Task: estimate the r²SCAN result for orthorhombic TiMn₆Al₅ (Immm, no. 71).
Answer: occupation n_3d per Ti atom 3.0, occupied Ti 3d band centre relative to E_F -1.82 eV, occupation n_3d per Mn atom 5.8, occupied Mn 3d band centre relative to E_F -2.87 eV, occupation n_3p per Al atom 2.6 and occupied Al 3p band centre relative to E_F -3.74 eV

Task: estimate the r²SCAN result for rhombohedral EuRh₃Ge₇ (R3̄c, no. 167).
Answer: occupation n_5d per Eu atom 1.9, occupied Eu 5d band centre relative to E_F -3.93 eV, occupation n_4f per Eu atom 6.7, occupied Eu 4f band centre relative to E_F -0.42 eV, occupation n_4d per Rh atom 8.3 and occupied Rh 4d band centre relative to E_F -2.97 eV

Q: What does r2SCAN+rVV10 give for Sr2CaAgN (P4/mmm)?
A: The occupation n_4d per Ag atom is 9.9, the occupied Ag 4d band centre relative to E_F is -4.78 eV, the occupation n_2p per N atom is 4.9 and the occupied N 2p band centre relative to E_F is -1.79 eV.

Task: estimate the r²SCAN result for rhombohedral Na₃In₃RuO₈ (R3̄m, no. 166).
Answer: occupation n_2p per O atom 5.0 and normalized first moment of the occupied O 2p projected density of states about the VBM -3.75 eV